DFT results

[GGA-PBEsol] hydroxylated monoclinic ZrO2(001), with 7.5 bridging OH per nm², band of the O-H stretch of hydrogen-bonded OH bonded to two Zr (2 modes per cell) at the reacting site before the step O-H* + HfCl4 → O-HfCl3* + HCl, 1.1 nm² cell (remark: not checked against measurements): infrared intensity (per cell, field normal to the surface) = 5.3 km/mol
[GGA-PBEsol] otherwise H-covered Si(110), band of the bend of SiH bonded to three Si (2 modes per cell) beside the reacting site before the step SnH4(g) → SnH3* + H* (at two bonded surface atoms (bare Si and bare Si)), 1.3 nm² cell (remark: not checked against measurements): infrared intensity (per cell, field normal to the surface) = 0.8 km/mol
[rev-vdW-DF2] (101) surface of α-cristobalite SiO₂ with 4.9 Q³ silanols/nm², band of the O-H stretch of OH bonded to Hf (the 2nd highest in wavenumber of 3 such; one mode per cell) at the reacting site before the step Hf-O-H* + InMe3 → Hf-O-InMe2* + CH4 (earlier: HfCl4 binds at O-H and loses Cl as HCl, then H2O replaces the grafted group's Cl with OH, releasing HCl (three times)), lateral cell size 1.6 nm² (remark: not checked against measurements): infrared intensity (per cell, field normal to the surface) = 0.6 km/mol
[GGA-PBEsol] bare monoclinic HfO₂ (-111) slab, band of the symmetric C-H stretch of CH3 bonded to Si (the lower in wavenumber of 2 such; one mode per cell) at the reacting site after the step SiMe3Cl → SiMe3* + Cl*, lateral cell size 1.3 nm² (remark: not checked against measurements; the product may have lower forms): infrared intensity (per cell, field normal to the surface) = 1.3 km/mol
[GGA-PBEsol] Ge(001)-2×1 surface without adsorbates, band of the bend of GeH bonded to three Ge (one mode per cell) at the reacting site after the step SiH2Cl2(g) → SiHCl2* + H* (at the two atoms of one dimer (bare Ge and bare Ge)), lateral cell size 2.6 nm² (remark: not checked against measurements; the product may have lower forms): infrared intensity (per cell, field normal to the surface) = 0.2 km/mol
[rev-vdW-DF2] clean (111) surface of iridium, band of the rock of CH3 bonded to Ga (mixed with the rock of CH3 bonded to Ir; the highest in wavenumber of 3 such; one mode per cell) at the reacting site after the step GaMe3 → GaMe2* + Me*, lateral cell size 1.0 nm² (remark: not checked against measurements; the product may have lower forms): infrared intensity (per cell, field normal to the surface) = 22 km/mol
[GGA-PBEsol] InGaZnO₄ (amorphous, surface OH: 6.9 nm⁻²), band of the antisymmetric Si-H stretch of SiH2 bonded to two O (one mode per cell) at the reacting site after the step O-SiH2(NEt2)* + H2O → O-SiH2(OH)* + HNEt2 (earlier: SiH2(NEt2)2 binds at O-H and loses NEt2 as HNEt2), lateral cell size 1.2 nm² (remark: not checked against measurements; one small patch, and a learned potential made the glass; the product may have lower forms; rough, from few k-points): infrared intensity (per cell, summed over both in-plane directions) = 46 km/mol
[rev-vdW-DF2] hydroxyl-covered (0001) face of alpha-Al₂O₃ with 15.3 bridged OH groups/nm², band of the rock of CH3 bonded to C (mixed with the twist of CH2 bonded to C and Zn; the higher in wavenumber of 2 such; one mode per cell) at the reacting site after the step O-SiMe3* + ZnEt2 → O-ZnEt* + SiMe3Et (earlier: SiMe3(NMe2) binds at O-H and loses NMe2 as HNMe2), lateral cell size 1.4 nm² (remark: not checked against measurements; the product may have lower forms): infrared intensity (per cell, field normal to the surface) = 0.0 km/mol
[r2SCAN+rVV10] bare W(110), band of the Hf-Cl stretch of Cl bonded to Hf (one mode per cell) at the reacting site after the step HfCl4 → HfCl3* + Cl*, 1.1 nm² cell (remark: not checked against measurements; the product may have lower forms): infrared intensity (per cell, field normal to the surface) = 22 km/mol
[GGA-PBEsol] NH₂/NH-terminated β-Si₃N₄(10-10) (4.5 NH₂ nm⁻², 4.5 NH nm⁻²), band of the antisymmetric N-H stretch of NH2 bonded to Si (2 modes per cell) at the reacting site after the step N-H* + HfCl4 → N-HfCl3* + HCl, lateral cell size 1.3 nm² (remark: not checked against measurements; the product may have lower forms): infrared intensity (per cell, field normal to the surface) = 0.2 km/mol
[rev-vdW-DF2] bare AlN(10-10), band of the C-H stretch of CH3 bonded to N (the highest in wavenumber of 6 such; one mode per cell) at the reacting site after the step Hf(NMe2)4 → Hf(NMe2)3* + NMe2*, 0.9 nm² cell (remark: not checked against measurements; the product may have lower forms): infrared intensity (per cell, field normal to the surface) = 0.4 km/mol
[rev-vdW-DF2] diamond(111), with one H on each top C atom, band of the rock of CH3 bonded to N (mixed with the antisymmetric Hf-N stretch of N bonded to two C and Hf; the 4th highest in wavenumber of 4 such; 3 modes per cell) at the reacting site after the step C-H* + Hf(NMe2)4 → C-Hf(NMe2)3* + HNMe2, 0.9 nm² cell (remark: not checked against measurements; the product may have lower forms): infrared intensity (per cell, field normal to the surface) = 2.7 km/mol
[GGA-PBEsol] Ru(0001) covered by a quarter monolayer of hcp-hollow O in a (2×2) structure, band of the C-C stretch of CH bonded to two C and Pt (mixed with the bend of CH bonded to two C and Pt; the 2nd highest in wavenumber of 4 such; one mode per cell) at the reacting site after the step Pt(MeCp)Me3 → C9H15Pt* + H* (Pt(MeCp)Me3 dissociates at a C-H bond of the ring's methyl), lateral cell size 1.0 nm² (remark: not checked against measurements; the product may have lower forms): infrared intensity (per cell, field normal to the surface) = 5.7 km/mol
[r2SCAN+rVV10] clean (110) surface of molybdenum, band of the antisymmetric C-H stretch of CH3 bonded to C (one mode per cell) at the reacting site before the step Et* + H* → C2H6 (earlier: C2H6 dissociates at a bond to H), lateral cell size 1.1 nm² (remark: not checked against measurements): infrared intensity (per cell, field normal to the surface) = 0.0 km/mol
[r2SCAN+rVV10] clean (0001) surface of cobalt, band of the Co-S stretch of S bonded to C and three Co (mixed with the skeletal bend at S bonded to C and three Co; skeletal bend at Co bonded to 9 Co and S; the higher in wavenumber of 2 such; one mode per cell) at the reacting site after the step EtSH → SEt* + H* (EtSH dissociates at a bond to H), lateral cell size 0.8 nm² (remark: not checked against measurements; the product may have lower forms): infrared intensity (per cell, field normal to the surface) = 0.0 km/mol
[r2SCAN+rVV10] otherwise H-covered 4H-SiC(11-20), band of the Si-H stretch of SiH bonded to three C (the lower in wavenumber of 2 such; one mode per cell) beside the reacting site before the step SiH4(g) → SiH3* + H* (at two bonded surface atoms (bare Si and bare C)), 1.1 nm² cell (remark: not checked against measurements): infrared intensity (per cell, field normal to the surface) = 28 km/mol